Calculated properties

- epsilon-Ti2N, +2.4% biaxial strain in the (001) plane: PBEsol perpendicular strain ε_⊥ along the (001) normal -1.045 %
- tetragonal ZnF2, +3% biaxial strain in the (001) plane: PBEsol perpendicular strain ε_⊥ along the (001) normal -2.556 %
- tetragonal ordered Cd0.5Zn0.5S (#115), +1.2% biaxial strain in the (001) plane: PBEsol perpendicular strain ε_⊥ along the (001) normal -1.615 %
- tetragonal Ba1 Cu2 Se2 (#139), -0.5% biaxial strain in the (001) plane: r2SCAN perpendicular strain ε_⊥ along the (001) normal 0.445 %
- CuAu-ordered GaP0.5As0.5 (#115), -1% biaxial strain in the (001) plane: PBEsol perpendicular strain ε_⊥ along the (001) normal 0.881 %
- tetragonal Al1 As2 Ga2 N1 (#119), -1% biaxial strain in the (001) plane: PBEsol perpendicular strain ε_⊥ along the (001) normal 0.998 %
- zinc-blende ZnS, +1.6% biaxial strain in the (001) plane: PBEsol (remark: doubtful) perpendicular strain ε_⊥ along the (001) normal -1.992 %
- NbGa3 (I4/mmm), +1.5% biaxial strain in the (001) plane: PBEsol perpendicular strain ε_⊥ along the (001) normal -0.634 %
- tetragonal Na1 Sb1 Zn1 (#129), +1% biaxial strain in the (001) plane: PBEsol perpendicular strain ε_⊥ along the (001) normal -0.763 %
- ScAlN2 (P-4m2), -2.4% biaxial strain in the (001) plane: PBEsol perpendicular strain ε_⊥ along the (001) normal 2.811 %
- tetragonal ordered ZnS0.5Te0.5 (#115), +3.6% biaxial strain in the (001) plane: PBEsol perpendicular strain ε_⊥ along the (001) normal -4.430 %
- tetragonal LaC2 (#139), +1.2% biaxial strain in the (001) plane: r2SCAN perpendicular strain ε_⊥ along the (001) normal -0.170 %
- tetragonal ordered Sn0.5Ge0.25Si0.25 (#115), +1.2% biaxial strain in the (001) plane: r2SCAN perpendicular strain ε_⊥ along the (001) normal -1.006 %
- tetragonal Ge1 Hf2 (#140), -0.75% biaxial strain in the (001) plane: PBEsol perpendicular strain ε_⊥ along the (001) normal 0.432 %
- tetragonal Bi2 O2 Se1 (#139), +0.75% biaxial strain in the (001) plane: PBEsol perpendicular strain ε_⊥ along the (001) normal -0.559 %
- tetragonal ordered AlP0.5As0.5 (#115), +1.5% biaxial strain in the (001) plane: PBEsol perpendicular strain ε_⊥ along the (001) normal -1.560 %
- tetragonal rutile SnO2, +0.75% biaxial strain in the (001) plane: PBEsol perpendicular strain ε_⊥ along the (001) normal -0.513 %
- tetragonal ordered ZnS0.5Se0.5 (#115), -1% biaxial strain in the (001) plane: PBEsol perpendicular strain ε_⊥ along the (001) normal 1.199 %
- tetragonal ordered In0.5Al0.5Sb (#115), -0.75% biaxial strain in the (001) plane: PBEsol perpendicular strain ε_⊥ along the (001) normal 0.799 %
- tetragonal B1 Li1 O4 Si1 (#82), +1.6% biaxial strain in the (001) plane: PBEsol perpendicular strain ε_⊥ along the (001) normal -1.360 %
- anatase TiO2 (#141), +1% biaxial strain in the (001) plane: PBEsol perpendicular strain ε_⊥ along the (001) normal -1.460 %
- epsilon-HfH2, +1.6% biaxial strain in the (001) plane: PBEsol perpendicular strain ε_⊥ along the (001) normal -2.129 %